Simulation summary

crystal & symmetry & system & method & quadrupolar coupling constant CQ of ¹¹⁵In [MHz] & site spin magnetisation (Voronoi-cell integration) [electrons] \\
\hline
rutile SnO2 & P42/mnm & In on Sn's site, charge +1, spin 1, about C2v symmetry, nucleus: In with 6 O at 2.06 to 2.31 Å, part of the defect, 2.3 Å from the atom with the most spin & DD-PBE0 on HSE06 geometries & 228 & -0.009 \\
bixbyite In2O3 & Ia-3 & Br on O's site, charge +2, spin 1/2, about C1 symmetry, nucleus: In with 4 O at 2.05 to 2.13 Å and 1 Br at 2.48 Å, 2.54 Å from the atom with the most spin & DD-PBE0 on HSE06 geometries & 353 & -0.002 \\